Calculated properties

With RPA, on RPBE's structures, we obtain for the (001) surface plane of magnesium ruthenium iridium silicide (Mg2RuIrSi2) (space group P-4m2, No. 115) (sites: 1) a RPA adsorption energy of H of -0.09 eV, a CO adsorption energy (RPA) of -0.53 eV and an E_ads(H) − E_ads(CO) (RPA) of 0.44 eV. With RPA, on RPBE's structures, we obtain for the (001) surface plane of yttrium platinum germanide (Y3Pt2Ge3) (space group Cmcm, No. 63) a RPA adsorption energy of H of -0.29 eV, a CO adsorption energy (RPA) of -0.90 eV and an E_ads(H) − E_ads(CO) (RPA) of 0.62 eV.